Computed values

V_O centre in the near-interface region of the SiO₂/4H-SiC(112̄0) system, 4.7 Å into the amorphous SiO2 from interface 2, at a site bonded to 2 Si
functional: HISS
remark: one site in one model; a metastable level in HSE06; not converged with the cell's size; the same calculation in HSE06 missed its lab check
thermodynamic transition level ε(+2/+1) relative to the 4H-SiC valence band maximum: 2.08 eV